DFT results

clean Cu(111), O atom (in ClMoO2; bonded to Mo, and to Cu of the surface; one of 2 alike) of the adsorbed product of the step MoO2Cl2 → MoO2Cl* + Cl*, adsorption density 1.14 nm⁻²; RPBE ΔSCF on r²SCAN+rVV10 geometries (remark: not checked against measurements; the product may have lower forms); ΔE$_{B}$(O 1s) relative to Mo-bonded O in MoO$_{2}$Cl$_{2}$ gas with the surface's pre-adsorption work function added: -3.55 eV
AbA-BcB-CaC-BcB stacked 4L MoSe$_{2}$, stacking written from the bottom layer up, anion sites capitalized; HSE06 on r²SCAN+rVV10 geometries (remark: not checked against measurements); E$_{VBM}$(Γ) − E$_{vac}$ (top side): -5.424 eV; layer 1 contribution to the VBM (layers counted from the bottom): 6 %; layer 2 contribution to the VBM (layers counted from the bottom): 34 %; layer 3 contribution to the VBM (layers counted from the bottom): 48 %; layer 4 contribution to the VBM (layers counted from the bottom): 12 %; conduction band minimum at 0.56 of the way along Γ–K relative to the top vacuum level: -3.878 eV
clean Mo(110), Br atom (bonded to 3 Mo of the surface; one of 2 alike) of reacted Br2 (split into 2 × Br (on Mo)), adsorption density 0.89 nm⁻²; PBEsol ΔSCF on r²SCAN+rVV10 geometries (remark: other products may be lower); Br 3d5/2 binding energy (referenced to the Fermi level, calibrated to one measured line): 69.70 eV
amorphous InGaZnO$_{4}$ (a-InGaZnO$_{4}$), H atom (of a hydroxyl; nearest O at 1.046 and 1.56 Å; its O has Ga at 1.86 Å (which has 4 O), Ga at 1.91 Å (4 O)) at an O vacancy holding two H (charge +2; as one H on metal and a hydroxyl; the missing O was bonded to 1 In, 1 Ga and 1 Zn; nearest metals Zn at 1.9 Å, Ga at 2.0 Å, In at 2.5 Å, Ga at 2.7 Å and Ga at 3.1 Å); r2SCAN (remark: such values missed their lab check, which had only other elements; a learned potential made the glass); ²H quadrupole coupling C_Q (eQV_zz/h): 0.113 MHz; EFG asymmetry parameter η: 0.17
magnesium-doped ZrO$_{2}$ in the polar Pca2_1 phase, Mg on 3.12% of cation sites with compensating V_O on 1.56% of O sites, (111) film under -2% biaxial strain, one quasirandom Zr$_{31}$MgO$_{63}$ supercell, lowest of the unconstrained polarization-reversal paths found, 32 f.u. reversed; HSE06 on r²SCAN+rVV10 geometries; calculated VBM–CBM gap (at the transition state): 5.35 eV
non-crystalline AlOF, reaction Al(C2H5)* + F* + C2H6(g) → Al(C2H5)2* + HF(g) at a top Al atom (originally bonded to 4 F and 2 O), on a reconstructed surface, cell area 1.39 nm²; RPBE//r²SCAN+rVV10 (remark: not checked against measurements; a state may be metastable; one site of one small amorphous model); ligand-uptake reaction energy: 3.26 eV
Hf$_{0.5}$Zr$_{0.5}$O$_{2}$:Ti (6.25 cat%) in the monoclinic P21/c phase, film constrained in plane to the (001) net of the polar phase, biaxially strained by +3%, own lowest-energy orientation, alloy modeled by one Hf$_{15}$Zr$_{15}$Ti$_{2}$O$_{64}$ SQS; LDA (remark: not checked against measurements); calculated VBM–CBM gap (counting any defect levels): 3.02 eV
free pair of neutral iron and palladium atoms, lowest state found, positive when the dipole vector (− to +) points toward Pd; scalar-relativistic r²SCAN; permanent dipole moment (PDM) at R = 0.7 Å: -0.55 D; permanent dipole moment (PDM) at R = 0.8 Å: -0.66 D; permanent dipole moment (PDM) at R = 0.9 Å: -0.67 D; permanent dipole moment (PDM) at R = 1 Å: -0.40 D; permanent dipole moment (PDM) at R = 1.1 Å: 0.28 D; permanent dipole moment (PDM) at R = 1.2 Å: 0.41 D
first transition state in the aqueous cleavage of the Si-O bond of SiF3-OAs(OH)2 (a cluster model of arsenic-doped oxide) by H3PO4, 3 further explicit waters, etchant at 1 mol/L, associative path; at this point: Si-O forms; ωB97M-V/SMD//B3LYP-D4; Si-O WBO (bond to leaving group): 0.79; IAO partial charge of the central Si: 2.04 e; partial charge on the leaving oxygen from intrinsic atomic orbital analysis: -0.97 e; Wiberg bond order (WBO) of the forming silicon–oxygen bond: 0.23
an O vacancy with 2 Al in place of 2 Hf beside it near the interface of amorphous HfO2 on amorphous In2O3, 1.0 Å into the amorphous HfO2 from interface 1; TASK (remark: one site in one model; a metastable level in HSE06; the same calculation in HSE06 missed its lab check); defect level (+2/+1) above E$_{V}$ of a-In$_{2}$O$_{3}$: 0.49 eV; defect level (+1/0) above E$_{V}$ of a-In$_{2}$O$_{3}$: 0.24 eV
gas-phase protolysis Al(CH3CH(CH3)O)(CH3)2 + N2H4 → Al(NH2NH)(CH3)2 + CH3CH(CH3)OH; collision-limit rate theory on r²SCAN-D4//ωB97X-D3(BJ) (remark: the same calculation in ωB97M-V missed its lab check on rates; no saddle was found, and the real rate may be far lower); upper bound on log10(k$_{∞}$/cm³ molecule⁻¹ s⁻¹) at 100 °C: -15.3; upper bound on log10(k$_{∞}$/cm³ molecule⁻¹ s⁻¹) at 200 °C: -13.9; upper bound on log10(k$_{∞}$/cm³ molecule⁻¹ s⁻¹) at 300 °C: -12.9; upper bound on log10(k$_{∞}$/cm³ molecule⁻¹ s⁻¹) at 400 °C: -12.2
unsupported (111) nanosheet comprising 5 cationic layers of m-HfO$_{2}$ (P21/c), under -1.5% biaxial strain, clean surfaces; one-shot HSE06 on r²SCAN+rVV10 orbitals and geometries (remark: not checked against measurements; the k-mesh can miss a band edge); electron affinity from the bulk CBM, averaged over both surfaces: 2.36 eV
dissociation of adsorbed CH$_{3}$C(C)CCH$_{2}$ into adsorbed CH$_{3}$C(C)CCH and H on Ru(0001); optB88-vdW//rev-vdW-DF2 (remark: not checked against measurements); reaction energy relative to isolated adsorbed species, without coadsorbate interactions: -0.21 eV
strontium-doped ZrO$_{2}$ in the polar Pca2_1 phase, Sr on 3.12% of cation sites with compensating V_O on 1.56% of O sites, film constrained in plane to the (111) net of the polar phase, biaxially strained by +1%, own lowest-energy orientation, alloy modeled by one Zr$_{31}$SrO$_{63}$ SQS; HSE06 on r²SCAN+rVV10 geometries (remark: not checked against measurements); offset of the highest occupied level from that of the polar Pca2_1 film, aligned at the anions: 0.00 eV; conduction-band offset relative to the polar Pca21 film (anion-aligned): 0.00 eV
amorphous Ga-Zn oxide (Ga:Zn = 1:1), O atom (bonded to 1 Ga and 2 Zn; 2.89 Å from the defect) at interstitial H (charge -1; as H on metal; nearest metals Ga at 1.6 Å, Zn at 2.4 Å, Ga at 3.0 Å, Ga at 3.2 Å and Zn at 3.3 Å); r2SCAN (remark: such values missed their lab check; a learned potential made the glass; usually not the lowest form at this charge); ¹⁷O quadrupolar coupling constant C_Q: 2.44 MHz; EFG asymmetry parameter η: 0.28
the reaction NH2* + O* → NH* + OH* on Al/Rh-terminated RhAl(110); RPBE//rev-vdW-DF2; activation barrier from reactants adsorbed at infinite separation: 1.19 eV